DFT results

Q: What does GGA-PBEsol give for PbMgSSe (space group R3m) (remark: doubtful)?
A: The εs is 40.0.

Q: What does r²SCAN give for NaLiCdO2 (space group P3m1) (+1.5% biaxial strain in the (11-20) plane)?
A: The εs is 10.2.

Task: estimate the r²SCAN result for monoclinic Fr₃Cs₃H₂F₄ (space group C2/m).
Answer: εs 9.2

Q: What does GGA-PBEsol give for hexagonal WN₂ (space group P6̄m2) (+2.4% biaxial strain in the (10-10) plane, other dimensions held) (remark: doubtful)?
A: The εs is 14.5.

Task: estimate the r²SCAN result for monoclinic CuAlSTe (space group Cc) (+3% biaxial strain in the (001) plane).
Answer: εs 9.6

Q: What does GGA-PBEsol give for tetragonal CsRbH₂Br₄ (space group I422)?
A: The εs is 7.5.

Q: What does GGA-PBEsol give for tetragonal K₂BaTa₂O₇ (space group I4/mmm) (remark: doubtful: two programs disagree under PBEsol)?
A: The εs is 40.1.

Q: What does GGA-PBEsol give for monoclinic RaS₂ (space group C2/c)?
A: The εs is 10.0.

Task: estimate the r²SCAN result for tetragonal Mg₂CdZnTe₄ (space group P4̄m2) (+3% biaxial strain in the (110) plane, other dimensions held).
Answer: εs 9.7

Q: What does r²SCAN give for trigonal CsLiTiF₆ (space group P312)?
A: The εs is 6.3.

Q: What does GGA-PBEsol give for As2S5 (space group Fdd2)?
A: The εs is 9.9.

Task: estimate the r²SCAN result for tetragonal Hf₃GeO₈ (space group I4̄2m).
Answer: εs 22.2

Task: estimate the GGA-PBEsol result for monoclinic Na₂YScSeS₃ (space group Pm).
Answer: εs 15.5

Task: estimate the r²SCAN result for triclinic Sr₂B₂S₅ (space group P1).
Answer: εs 7.3

Q: What does r²SCAN give for rhombohedral Al₇P₄Sb₃ (space group R3)?
A: The εs is 10.8.

Q: What does GGA-PBEsol give for monoclinic Ba₂AgAuO₄ (space group C2/m) (remark: doubtful)?
A: The εs is 19.4.

Task: estimate the GGA-PBEsol result for rhombohedral MgHgS₂ (space group R3̄m).
Answer: εs 8.6

Q: What does GGA-PBEsol give for Sr2CaPbTe4 (space group P2/m) (+1.5% uniaxial strain along [001], other dimensions held)?
A: The εs is 17.7.

Task: estimate the r²SCAN result for orthorhombic RbKAuAs (space group Ama2) (remark: doubtful).
Answer: εs 11.7

Task: estimate the r²SCAN result for triclinic CdAl₂SeTe₃ (space group P1) (+3% uniaxial strain along [010], other dimensions held).
Answer: εs 9.5

Q: What does r²SCAN give for monoclinic Mg₂Si₂PSb₂As (space group C2) (remark: doubtful)?
A: The εs is 11.9.

Task: estimate the GGA-PBEsol result for rhombohedral InGaF₆ (space group R3̄).
Answer: εs 6.3

Q: What does r²SCAN give for monoclinic K₃Na₃O₂S (space group Cm)?
A: The εs is 7.5.

Q: What does GGA-PBEsol give for RbCdClBr2 (space group P21/m) (-0.75% biaxial strain in the (001) plane)?
A: The εs is 8.2.

Q: What does GGA-PBEsol give for Mg2Si2P3Sb (space group C2) (on the lattice of Mg2Si2P3As) (remark: doubtful)?
A: The εs is 12.7.

Task: estimate the GGA-PBEsol result for tetragonal Mg₂ZnCdSe₄ (space group I4̄).
Answer: εs 8.7

Task: estimate the GGA-PBEsol result for triclinic AlPS₂TeSe (space group P1).
Answer: εs 10.7

Q: What does GGA-PBEsol give for tetragonal Rb₂ZnSnTe₄ (space group I4̄2m) (remark: doubtful)?
A: The εs is 11.9.

Task: estimate the r²SCAN result for orthorhombic Rb₂PdS₂ (space group Immm) (+0.5% uniaxial strain along [100]).
Answer: εs 8.5

Task: estimate the GGA-PBEsol result for monoclinic Mg₃CdO₂S₂ (space group C2).
Answer: εs 8.3

Q: What does GGA-PBEsol give for cubic NaCaP (space group F4̄3m)?
A: The εs is 10.3.

Q: What does r²SCAN give for orthorhombic Ga₂AlBP₄ (space group Amm2) (-1.5% uniaxial strain along [010]) (remark: doubtful)?
A: The εs is 10.9.